{"formula": "a-HfO₂ (6.7 OH/nm²)", "case": "F atom (in C2F3O2; bonded to C; one of 3 alike) of reacted CF3COOH (split into C2F3O2 (on Hf) and H (on O)), adsorbed at an areal density of 0.84/nm²", "xc": "HSE06 ΔSCF on r2SCAN+rVV10 geometries", "remark": "its lab check passed, but had no case like this; one small patch, and a learned potential made the glass; other products may be lower", "EB(F 1s) (adsorbate-free surface E_vac = 0, calibrated to one experimental line) [eV]": 693.27}
{"formula": "TiN(111), with a full layer of O in the places of the next N, and H on one O in three", "case": "F atom (bonded to Hf; accepting an H bond from O; one of 3 alike) of intact adsorbed HfF4, coverage 1.08 per nm²", "xc": "PBEsol ΔSCF on r2SCAN+rVV10 geometries", "remark": "its lab check passed, but had no case like this; an idealized termination", "binding energy of the F 1s photoemission line (zero at the Fermi level, calibrated using one measured line) [eV]": 686.02}
{"formula": "F/Si(100)-(2×1) (1 ML, one F per dimer atom)", "case": "surface F atom (bonded to B of the adsorbate; 0.5 Å above the adsorbate-free surface's top heavy atom) beside reacted BCl3 (split into BCl2F (with F from the slab, with no bond to the surface) and Cl (on Si)), adsorbed at an areal density of 0.85/nm²", "xc": "r2SCAN ΔSCF on r2SCAN+rVV10 geometries", "remark": "its lab check passed, but had no case like this; other products may be lower", "EB(F 1s) (adsorbate-free surface E_vac = 0, calibrated to one experimental line) [eV]": 692.97}
{"formula": "β-Si3N4(0001) with 6.0 F and 6.0 NH per nm²", "case": "F atom (bonded to Si of the surface) of reacted F2 (split into F (on N) and F (on Si)), coverage 0.67 per nm²", "xc": "HSE06 ΔSCF on r2SCAN+rVV10 geometries", "remark": "its lab check passed, but had no case like this; other products may be lower", "EB(F 1s) (adsorbate-free surface E_vac = 0, calibrated to one experimental line) [eV]": 691.37}
{"formula": "clean Si-Co-Si trilayer-terminated CoSi₂(111)", "case": "F atom (bonded to C; one of 3 alike) of intact adsorbed CF3, adsorbed at an areal density of 0.91/nm²", "xc": "RPBE ΔSCF on r2SCAN+rVV10 geometries", "remark": "its lab check passed, but had no case like this; at best metastable, as a reacted form is lower", "binding energy of the F 1s photoemission line (zero at the Fermi level, calibrated using one measured line) [eV]": 686.28}
{"formula": "AlN(0001), with three F for every four top Al atoms", "case": "surface F atom (bonded to H and Al; donating an H bond to Cl; level with the adsorbate-free surface's top heavy atom) beside reacted HCl (split into Cl (on Al) and H (on F)), coverage 1.00 per nm²", "xc": "PBEsol ΔSCF on r2SCAN+rVV10 geometries", "remark": "its lab check passed, but had no case like this; the slab has an unscreened polarization field; the slab's own field lowers the top's lines by roughly 0.55 eV against the substrate's; other products may be lower", "EB(F 1s) (adsorbate-free surface E_vac = 0, calibrated to one experimental line) [eV]": 693.34}
{"formula": "pristine am-InGaZnO₄ surface", "case": "F atom (bonded to Mo, and to Ga of the surface) of intact adsorbed MoF6, adsorbed at an areal density of 0.86/nm²", "xc": "r2SCAN ΔSCF on r2SCAN+rVV10 geometries", "remark": "its lab check passed, but had no case like this; one small patch, and a learned potential made the glass; partly dissociated, with a bond stretched by over 18%; a bond of the surface opens", "EB(F 1s) (adsorbate-free surface E_vac = 0, calibrated to one experimental line) [eV]": 691.33}
{"formula": "Si(001) with an overlayer of SiO₂ (model 2)", "case": "added F atom (bonded to 1 Si at 1.61 Å; 0.3 Å into the Si from the interface) at an O vacancy with added 2 F (charge 0; 0.4 Å into the amorphous SiO2 from the interface) in a stack", "xc": "HSE06 ΔSCF", "remark": "atoms' shifts narrowly missed their lab check; one small model of the interface", "Si-VBM-referenced F 1s binding energy Eb with single-line calibration to experiment [eV]": 684.85}
{"formula": "a-Al₂O₃ (7.2 OH/nm²)", "case": "F atom (in ClF; bonded to Cl) of reacted ClF3 (split into ClFO (with O from the slab, with no bond to the surface) and 2 × F (on Al)), adsorbed at an areal density of 0.90/nm²", "xc": "PBEsol ΔSCF on r2SCAN+rVV10 geometries", "remark": "its lab check passed, but had no case like this; one small patch, and a learned potential made the glass; the surface is metastable, as it has a lower form; other products may be lower; less sure, as electrons probably drifted into a level that the hole pulls down", "EB(F 1s) (adsorbate-free surface E_vac = 0, calibrated to one experimental line) [eV]": 690.61}
{"formula": "bare (110)-oriented molybdenum surface", "case": "F atom (bonded to C; one of 3 alike) of intact adsorbed CF3COOH, adsorbed at an areal density of 0.89/nm²", "xc": "RPBE ΔSCF on r2SCAN+rVV10 geometries", "remark": "its lab check passed, but had no case like this", "binding energy of the F 1s photoemission line (zero at the Fermi level, calibrated using one measured line) [eV]": 687.63}
{"formula": "bare Pnma-NiSi(010) (shortest cell edge along b)", "case": "F atom (bonded to W, and to Si of the surface; F-W 2.13 Å, F-surface Si 1.83 Å) of intact adsorbed WF6, adsorbed at an areal density of 0.89/nm²", "xc": "r2SCAN ΔSCF on r2SCAN+rVV10 geometries", "remark": "its lab check passed, but had no case like this; the thin slab distorts; the surface is metastable, as it has a lower form; partly dissociated, with a bond stretched by over 18%; at best metastable, as a reacted form is lower", "binding energy of the F 1s photoemission line (zero at the Fermi level, calibrated using one measured line) [eV]": 685.06}
{"formula": "bare Cu(111)", "case": "F atom (bonded to Ta; F-Ta 1.84 Å) of intact adsorbed TaF5, coverage 1.14 per nm²", "xc": "RPBE ΔSCF on r2SCAN+rVV10 geometries", "remark": "its lab check passed, but had no case like this; a charge-transfer final state, so the main line may lie higher", "binding energy of the F 1s photoemission line (zero at the Fermi level, calibrated using one measured line) [eV]": 685.61}
{"formula": "bare, unpassivated (110) RuAl", "case": "F atom (bonded to Ta, and to Ru of the surface; one of 2 alike) of intact adsorbed TaF5, adsorbed at an areal density of 1.00/nm²", "xc": "RPBE ΔSCF on r2SCAN+rVV10 geometries", "remark": "its lab check passed, but had no case like this", "binding energy of the F 1s photoemission line (zero at the Fermi level, calibrated using one measured line) [eV]": 684.30}
{"formula": "bare (110)-oriented tungsten surface", "case": "F atom (bonded to Mo, and to W of the surface; one of 2 alike) of intact adsorbed MoF6, adsorbed at an areal density of 0.88/nm²", "xc": "PBEsol ΔSCF on r2SCAN+rVV10 geometries", "remark": "its lab check passed, but had no case like this; partly dissociated, with a bond stretched by over 18%; at best metastable, as a reacted form is lower", "binding energy of the F 1s photoemission line (zero at the Fermi level, calibrated using one measured line) [eV]": 684.42}
{"formula": "Si₀.₅Ge₀.₅(100)-(2×1) with the dangling bond of every dimer atom saturated by one H", "case": "F atom (in F2Si; bonded to Si; one of 2 alike) of reacted SiF2 (inserted into a surface Ge-Si bond), adsorbed at an areal density of 0.82/nm²", "xc": "HSE06 ΔSCF on r2SCAN+rVV10 geometries", "remark": "its lab check passed, but had no case like this; one random arrangement of the alloy; other products may be lower", "EB(F 1s) (adsorbate-free surface E_vac = 0, calibrated to one experimental line) [eV]": 690.66}
{"formula": "gaseous trifluoroiodomethane (CF3I)", "case": "F atom (bonded to C; one of 3 alike), free molecule", "xc": "RPBE ΔSCF on r2SCAN+rVV10 geometries", "EB(F 1s) (E_vac = 0, calibrated to one experimental line) [eV]": 694.35, "F 1s core-level shift with respect to H-bound F in gaseous HF [eV]": 0.04}
{"formula": "Ru(0001) with 1 ML of H in fcc sites", "case": "F atom (in ClF; bonded to Cl) of reacted ClF3 (split into ClF2 (on Ru) and F (on Ru)), adsorbed at an areal density of 0.99/nm²", "xc": "PBEsol ΔSCF on r2SCAN+rVV10 geometries", "remark": "its lab check passed, but had no case like this; other products may be lower", "binding energy of the F 1s photoemission line (zero at the Fermi level, calibrated using one measured line) [eV]": 683.29}
{"formula": "dehydrated a-SiO₂ (strained, exposed Si sites, 1.4 free OH nm⁻²)", "case": "F atom (bonded to Si of the surface) of reacted BF3 (split into BF2 (on O) and F (on Si)), adsorbed at an areal density of 0.69/nm²", "xc": "PBEsol ΔSCF on r2SCAN+rVV10 geometries", "remark": "its lab check passed, but had no case like this; one small patch, and a learned potential made the glass; the surface is metastable, as it has a lower form; other products may be lower", "EB(F 1s) (adsorbate-free surface E_vac = 0, calibrated to one experimental line) [eV]": 692.69}
{"formula": "fluorinated β-Ga2O3(010), with 2.9 terminal F and 8.7 bridging F per nm²", "case": "surface F atom (bonded to 2 Ga; 0.2 Å below the surface's top heavy atom; one of 4 alike)", "xc": "r2SCAN ΔSCF on r2SCAN+rVV10 geometries", "remark": "its lab check passed, but had no case like this; the surface is metastable, as it has a lower form", "EB(F 1s) (E_vac = 0, calibrated to one experimental line) [eV]": 692.26}
{"formula": "m-HfO₂(010) with TiN(001) top and bottom electrodes and 3.7 additional O atoms per nm²", "case": "added F atom (bonded to 5 Ti at 2.25 to 2.35 Å; in the electrode's outer plane) at F on N's site (in the electrode's outer plane) in a stack", "xc": "PBEsol ΔSCF on r2SCAN geometries", "remark": "atoms' shifts narrowly missed their lab check; one small model of the interface; the oxide's binding energies are probably too high", "fluorine 1s photoelectron binding energy Eb below the Fermi level, calibrated to one experimental reference line [eV]": 685.72}
{"formula": "hydroxylated monoclinic ZrO2(-111), with 4.5 bridging OH per nm²", "case": "F atom (in C2F3O2; bonded to C; one of 2 alike) of reacted CF3COOH (split into C2F3O2 (on Zr) and H (on O)), coverage 0.75 per nm²", "xc": "PBEsol ΔSCF on r2SCAN+rVV10 geometries", "remark": "its lab check passed, but had no case like this; other products may be lower", "EB(F 1s) (adsorbate-free surface E_vac = 0, calibrated to one experimental line) [eV]": 693.45}
{"formula": "bare (111)-oriented aluminum surface", "case": "F atom (bonded to 2 Al of the surface) of the adsorbed product of the step MoF6 → MoF5* + F*, adsorbed at an areal density of 0.91/nm²", "xc": "RPBE ΔSCF on r2SCAN+rVV10 geometries", "remark": "its lab check passed, but had no case like this; the product may have lower forms", "binding energy of the F 1s photoemission line (zero at the Fermi level, calibrated using one measured line) [eV]": 685.92}
{"formula": "clean C54-TiSi₂(001)", "case": "F atom (bonded to Mo) of intact adsorbed MoF6, adsorbed at an areal density of 0.64/nm²", "xc": "r2SCAN ΔSCF on r2SCAN+rVV10 geometries", "remark": "its lab check passed, but had no case like this; the thin slab distorts; the surface is metastable, as it has a lower form; partly dissociated, with a bond stretched by over 18%; at best metastable, as a reacted form is lower; a bond of the surface opens", "binding energy of the F 1s photoemission line (zero at the Fermi level, calibrated using one measured line) [eV]": 683.50}
{"formula": "gaseous phosphorus pentafluoride (PF5)", "case": "F atom (bonded to P; F-P 1.58 Å; one of 2 alike), free molecule", "xc": "RPBE ΔSCF on r2SCAN+rVV10 geometries", "EB(F 1s) (E_vac = 0, calibrated to one experimental line) [eV]": 693.91, "F 1s core-level shift with respect to H-bound F in gaseous HF [eV]": -0.40}
{"formula": "fluorinated wurtzite ZnO(10-10), with 11.9 F per nm²", "case": "surface F atom (bonded to 2 Zn; 0.6 Å below the surface's top heavy atom; one of 4 alike)", "xc": "r2SCAN ΔSCF on r2SCAN+rVV10 geometries", "remark": "its lab check passed, but had no case like this; the surface is metastable, as it has a lower form", "EB(F 1s) (E_vac = 0, calibrated to one experimental line) [eV]": 691.15}
{"formula": "bare cubic TaN(100), distorted", "case": "F atom (in C4F2; bonded to C; one of 2 alike) of reacted hexafluorobutadiene (split into C4F2 (on N and Ta) and 4 × F (on Ta)), coverage 0.65 per nm²", "xc": "r2SCAN ΔSCF on r2SCAN+rVV10 geometries", "remark": "its lab check passed, but had no case like this; the thin slab distorts; the surface is metastable, as it has a lower form; the slab is probably too thin, so it may be 0.4 eV off; other products may be lower", "binding energy of the F 1s photoemission line (zero at the Fermi level, calibrated using one measured line) [eV]": 686.47}
{"formula": "amorphous HfO₂ film on amorphous InGaZnO₄", "case": "added F atom (bonded to 2 Hf at 2.04 to 2.11 Å with an angle of 131°; 2.4 Å into the amorphous HfO2 from the interface) at an O vacancy with added 2 F (charge 0; 0.8 Å into the amorphous HfO2 from the interface) in a stack", "xc": "HSE06 ΔSCF", "remark": "atoms' shifts narrowly missed their lab check; one small model of the interface; includes a wider rearrangement of the stack; atoms move off their sites", "F 1s peak position (binding energy, amorphous InGaZnO₄ VBM at zero, calibrated to one experimental peak) [eV]": 681.90}